Computed values

phosphorus at the Σ7 (321)[-111] symmetric tilt grain boundary in body-centered cubic tungsten (one solute atom per 0.94 nm²) was studied in RPBE (remark: only its sign in r2SCAN was checked against measurements), where its Rice-Wang change in the work of separation per solute atom (negative if embrittling) (solute at its most stable site on either fracture surface) equals -1.33 eV.
an H atom in an interstitial position near the boundary between orthorhombic Hf0.5Zr0.5O2(100) and amorphous Al2O3 (2.5 Å into the amorphous Al2O3 from interface 2, bonded to 1 O at charge +1, bonded to 2 Al at charge -1) was studied in hybrid DFT (HSE06) (remark: one site in one model; one charge is only metastable; this method missed its lab check; includes rebonding), where its vertical level above valence band of orthorhombic Hf0.5Zr0.5O2 (charge 0 to +1) equals 0.56 eV, its relaxation energy after the vertical transition (charge 0 to +1) equals 5.51 eV and its mass-weighted displacement ΔQ between the charge states (+1/0) equals 4.5 amu^½ Å.
Within hybrid DFT (HSE06), Ge on Hf's site in HfZrO4 in Pc (an ordered alloy, in its lowest form at each charge) (remark: the supercell may bias an open shell's anisotropy; not checked against measurements) is found to have a transition level above the valence band top at a hydrostatic volume change of -1.5% (+1/0) of 0.642 eV, a transition level above the valence band top at a hydrostatic volume change of +1.5% (+1/0) of 0.695 eV, a transition level above the valence band top at -2% biaxial strain in the (001) plane (+1/0) of 0.659 eV, a transition level above the valence band top at +2% biaxial strain in the (001) plane (+1/0) of 0.651 eV, a transition level above the valence band top at -1% strain under uniaxial stress along [100] (+1/0) of 0.679 eV and a transition level above the valence band top at +1% strain under uniaxial stress along [100] (+1/0) of 0.656 eV.
Within r2SCAN on r2SCAN+rVV10 geometries, polar orthorhombic Pca2₁ HfO2 with Y on an Hf site paired with a vacant O site at the 180° domain wall on (100) (with the tetragonal pattern reversed and the polar layers in register, charge +1, defect at (0, 0, 0) and (-0.25, -0.25, 0.25) of the non-polar parent's cell, 3-fold O site, one defect per 51 Å² of wall, wall moving with oxygen crossing the cation plane) (remark: not checked against measurements) is found to have a barrier for the same area of wall without the defect of 0.090 eV.
Within ωB97M-V//ωB97X-D3(BJ), the gas-phase dissociation AlH(iPr) → AlH + iPr (remark: not checked against measurements) is found to have a bond dissociation energy at 0 K of 1.38 eV.
The reaction O-H* + HfCpCl3 → O-Hf(C5H5)Cl2* + HCl (HfCpCl3 = trichloro(cyclopentadienyl)hafnium) on amorphous WO3 with an OH density of 4.1 nm⁻², as a model of native W oxide (1.46 nm² cell) was studied in optB88-vdW//r2SCAN+rVV10 (remark: r2SCAN+rVV10 missed its lab check on barriers; a lower path may exist; one patch of a glass that a learned potential made), where its activation barrier (from the adsorbed state) equals 0.65 eV and its transition-state energy (relative to the separated reactants) equals -0.63 eV.
wurtzite-structure Al0.67Sc0.33N with 50% of its cation sites occupied by Ga (stress-free, one quasi-random Ga24Sc16Al8N48 cell, uniform polarization reversal through the layered hexagonal structure) was studied in DFT (PBEsol), where its spontaneous polarization (half the charge switched along c) equals 116.1 μC/cm².
Within PBE0-D3(BJ), the gas-phase reaction Si(OiPr)4 + NH3 → Si(NH2)(OiPr)3 + iPrOH (remark: not checked against measurements; the barrier from the reactants' complex may be much higher) is found to have an activation enthalpy at 298 K (one step, from separated reactants) of 113.3 kJ/mol and an activation entropy at 298 K and 1 bar (one step, from separated reactants) of -168 J/(mol K).
(Y, Ta)-codoped t-ZrO2 (P42/nmc) with dopants on 6.25% and 6.25% of cation sites, respectively (clamped to the polar phase's (001) plane at -2% biaxial strain, in its own lowest orientation, one quasi-random Zr28Y2Ta2O64 cell) was studied in r2SCAN+rVV10 (remark: this method missed its lab check), where its energy relative to the polar Pca21 film equals 5.0 meV per formula unit.
gaseous GaMe(OEt) (name: ethoxo(methyl)gallium) was studied in ωB97M-V//ωB97X-D3(BJ), where its Ga 4s share of the extra electron's orbital in the relaxed anion equals 32 %, its Ga 4p share of the extra electron's orbital in the relaxed anion equals 29 %, its C 2p share of the extra electron's orbital in the relaxed anion equals 18 %, its O 2p share of the extra electron's orbital in the relaxed anion equals 7 %, its share of the extra electron's orbital in the relaxed anion that lies outside the free atoms' occupied shells equals 7 % and its root-mean-square radius of the extra electron's orbital in the relaxed anion equals 2.1 Å.
the gas-phase reaction e + CF2ClBr → CFClBr + F⁺ + 2e was studied in B2GP-PLYP-D3(BJ)//ωB97X-D3(BJ) (remark: this method's mean absolute error is over its lab check's limit), where its thermochemical threshold energy at 0 K equals 22.12 eV.
tin-doped HfO2, antipolar orthorhombic phase (Pbca), dopant concentration 18.8% of cation sites (stress-free, one quasi-random Hf26Sn6O64 cell) was studied in r2SCAN+rVV10, where its volume per cation site equals 32.83 Å³.
Within DFT (r2SCAN), Hf0.5Zr0.5O2 (Pca2₁) doped with Sn at 6.25% of the cation sublattice (stress-free, one quasi-random Hf15Zr15Sn2O64 cell, single domain, axis 1 the long one and 3 along the polarization as counted from fluorite) (remark: not checked against measurements) is found to have a piezoelectric constant d33 of -2.7 pm/V, a piezoelectric constant d31 of -7.3 pm/V, a piezoelectric constant d32 of -1.9 pm/V, a piezoelectric constant d15 of -5.5 pm/V, a piezoelectric constant d24 of 6.1 pm/V and a piezoelectric constant d33,f of a clamped film (along c) of -4.77 pm/V.
the aqueous reaction Si(NH2)2(OH)-OSiH3 + H3O⁺ (acid hydrolysis of the Si-O bond, silicon oxynitride cluster model) (3 further explicit waters, etchant at 1 mol/L, associative path) was studied in ωB97M-V/C-PCM//B3LYP-D4 (remark: this method missed its lab check; probably overstates the barrier, as another protonated group would leave first), where its Gibbs energy barrier at 25 °C (largest rise from the reactants or any minimum reached first) equals 66.3 kJ/mol and its log10 of the Eyring rate per bond in s⁻¹ (25 °C, 1 mol/L of etchant) equals 1.2.
a supported Mn_6 cluster on a single layer of MoS2 (lowest form found, unreacted with the surface) was studied in r2SCAN+rVV10 (remark: this method missed its lab check; rests on an intact structure that is metastable against reacting with the surface), where its energy to split into adsorbed clusters of 4 and 2 atoms equals 1.41 eV and its energy to split into adsorbed clusters of 3 and 3 atoms equals 1.39 eV.
A nitrogen vacancy (VN) in N2OSi2 in Cmc2_1, #36 (charge +2, spin 1/2, about C1 symmetry, nucleus: Si with 1 O at 1.59 Å and 2 N at 1.69 to 1.70 Å, with the most spin) was studied in PBEsol on HSE06 geometries (remark: this charge is never the stable one), where its net spin on the atom (in its Voronoi cell) equals 0.329 electrons.
Within binary-encounter-Bethe (BEB) theory on Hartree-Fock orbitals with an ωB97M-V threshold, gaseous MnO2F (name: fluorodioxomanganese) (remark: not checked against measurements; its ionization threshold is unsure; Hartree-Fock's electronic state may differ from DFT's; a ground state's spin is unsure) is found to have a total electron-impact ionization cross section at 100 eV of 5.75 Å², a total electron-impact ionization cross section at 200 eV of 5.43 Å², a total electron-impact ionization cross section at 500 eV of 3.69 Å² and a total electron-impact ionization cross section at 1000 eV of 2.38 Å².
The arsenic–vacancy pair (E center) (AsSi–VSi) in Si (in its lowest form at each charge) was studied in hybrid DFT (HSE06) (remark: the spin is unsure), where its transition level above valence band (0/-1) equals 0.80 eV, its pressure coefficient of the transition level's height above the valence band (0/-1) equals -46 meV/GPa and its pressure coefficient of the transition level's depth below the conduction band (0/-1) equals 28 meV/GPa.
Within r2SCAN with HSE06 band edges, Se on O's site in cubic Y2O3 in Ia-3 (remark: an unsure finite-size correction; the carriers may be the host's own; a charge may not be stable; the host's gap may be too narrow) is found to have a transition level above valence band (+6/+4) of 0.57 eV and a transition level below conduction band (+6/+4) of 5.09 eV.
Within RPBE, an O vacancy near the interface of amorphous Al2O3 on bixbyite In2O3(001) (7.3 Å into the bixbyite In2O3 from interface 1, total charge 0, reaction: the O vacancy + H2 → 2 H on its cations) (remark: one path at one site in one model; an end point may not be fully relaxed; may include a change elsewhere in the stack; not checked against measurements) is found to have a reverse barrier of 1.14 eV.
TiN(111), with a full layer of O in the places of the next N was studied in RPBE ΔSCF on r2SCAN+rVV10 geometries (remark: its lab check passed, but had no case like this; an idealized termination), where its core-level N 1s binding energy (interior line, in the bulk, from the Fermi level, calibrated to one measured line) equals 397.22 eV.
Within DFT (r2SCAN), a rhodium interstitial defect (Rh_i) in corundum (Al2O3) (net spin 0 μB at charge +3 and 1 μB at charge +2, in a metastable form at charge +3) (remark: such barriers missed their lab check, and real ones can be far lower) is found to have a Marcus capture barrier (electron capture at charge +3) of 1.51 eV, a classical capture barrier from the configuration-coordinate curves (hole capture at charge +2) of 0.19 eV and a Marcus capture barrier (hole capture at charge +2) of 0.14 eV.
the gas-phase reaction Mo(acac)3 → Mo(acac)2 + acac (acac: acetylacetonate) was studied in ωB97M(2)//PBE0-D3(BJ) (remark: not checked against measurements), where its reaction enthalpy at 298 K equals 407.4 kJ/mol.
Within rev-vdW-DF2, SiClF2/t-WSi2(112) (Si-terminated) (remark: this method missed its lab check) is found to have a formation energy (against HF(g), SiH4(g), HCl(g) and H2(g)) of -4.26 eV.
A lithium atom occupying a gallium lattice site next to an oxygen atom occupying a nitrogen lattice site (LiGa–ON) in GaN (in its lowest form at each charge) was studied in hybrid DFT (HSE06) (remark: not checked against measurements), where its transition level above valence band (+1/0) equals 0.18 eV, its pressure coefficient of the transition level's height above the valence band (+1/0) equals -10 meV/GPa and its pressure coefficient of the transition level's depth below the conduction band (+1/0) equals 48 meV/GPa.
A Ga atom (bonded to 4 O at 1.81 to 1.92 Å) (the lower in coupling of 2 such) in non-crystalline InGaZnO4 formed by cooling at 3 kelvin per picosecond (defect-free, quenched sample 2) was studied in DFT (r2SCAN) (remark: such values missed their lab check; a learned potential made the glass), where its quadrupole coupling C_Q of ⁷¹Ga equals -16.4 MHz and its field-gradient asymmetry η equals 0.67.
SiHI2 on the Si-terminated tetragonal MoSi2(112) surface at an initial O coverage of 12.1 atoms/nm² (1.24 nm² cell) was studied in optB88-vdW//rev-vdW-DF2 (remark: the same calculation in rev-vdW-DF2 missed its lab check on clean surfaces; the surface itself rearranges; an adsorbed state may be short-lived; the layer has a lower arrangement that the search missed; may include a further rebuilding of the surface), where its change in adsorption energy from the clean surface (positive if weaker) equals 0.46 eV.
the dissociation of adsorbed IrCl into adsorbed Ir and Cl on Ir(111) with 16.5 preadsorbed Si atoms per nm² (1.03 nm² cell) was studied in r2SCAN+rVV10//rev-vdW-DF2 (remark: the same calculation in rev-vdW-DF2 missed its lab check on clean surfaces' barriers; the surface itself rearranges; the layer rearranges into a lower form than its reference; an adsorbed state may be short-lived; the layer has a lower arrangement that the search missed; the saddle has no imaginary mode on a rigid slab; counts from the reactant's rearranged layer; the top may be too high, as its layer is in a higher form than the reactant's; the layer is metastable), where its activation barrier from the adsorbed reactant equals 0.67 eV.
Within RPBE//rev-vdW-DF2, Al(CH3)2ClI/γ-TiAl(110) (Al-terminated) (remark: the same calculation in rev-vdW-DF2 missed its lab check) is found to have a formation energy (against Al(s), CH4(g), HCl(g), HI(g) and H2(g)) of -1.42 eV.
A surface N atom (bonded to 3 Si, and to C of the adsorbate; 1.4 Å below the adsorbate-free surface's top heavy atom) beside intact adsorbed MeCHO on Si3N4 (amorphous, 4.3 NH2 + 4.3 NH per nm²) (coverage 0.86 per nm²) was studied in PBEsol ΔSCF on r2SCAN+rVV10 geometries (remark: its lab check passed, but had no case like this; one small patch, and a learned potential made the glass; the surface is metastable, as it has a lower form; at best metastable, as a reacted form is lower), where its core-level N 1s binding energy (from the vacuum level of the adsorbate-free surface, calibrated to one measured line) equals 402.74 eV and its core-level N 1s binding-energy shift (relative to the substrate's own line) equals 1.57 eV.
AlMe2Cl adsorbed on a free monolayer of WSe2 (coverage 0.66 per nm², intact) was studied in rev-vdW-DF2//r2SCAN+rVV10 (remark: not checked against measurements), where its adsorption energy (against half a free [AlMe2Cl]2 molecule) equals 0.12 eV.
the gas-phase reaction ZrCpCl3 → ZrCpCl2 + Cl was studied in a collision-limit estimate on ωB97M(2)//PBE0-D3(BJ) with Lindemann falloff (remark: not checked against measurements), where its log10 of an upper bound on the rate constant in s⁻¹ (300 °C, in 100 Pa of N2) equals -25.3.